Computed values

| Crystal | Space group | Functional | Bulk modulus [GPa] |
|---|---|---|---|
| AlCuTi | Cmcm, no. 63 | DFT-r2SCAN | 135 |
| YLi₃Se₃ | R-3, no. 148 | DFT-r2SCAN | 41 |